First-principles data

When W substituting for Hf adjacent to an O monovacancy in monoclinic HfO2 (charge +2, spin 1, on the O site with 3 Hf at a mean 2.08 Å, about C1 symmetry, nucleus: W with 6 O at 1.93 to 2.23 Å, part of the defect and with the most spin) is calculated with HSE, the N↑ − N↓ in the atom's Voronoi cell is 1.388 electrons, the l = 0 projected spin population in the atom's PAW sphere is 0.115 electrons, the p contribution to the site's PAW-sphere spin magnetisation is 0.007 electrons, the d-orbital spin population in the atom's PAW sphere is 1.255 electrons and the f-projected spin magnetization within the atom's PAW sphere is 0.001 electrons.
When one impact of a neutral 35 eV Ar atom on a-SiO2 with surface Si–CH3 groups (4.1 nm⁻²) (incident along the normal, on a line that passes 0.98 Å from H 1.2 Å above the top and 1.54 Å from H 1.4 Å above the top, slab at 0 K, at the moment of the greatest force on the projectile) is calculated with r2SCAN molecular dynamics (remark: the total energy wasn't well conserved; one trajectory, not a mean; a learned potential made the glass), the projectile KE is 12.90 eV.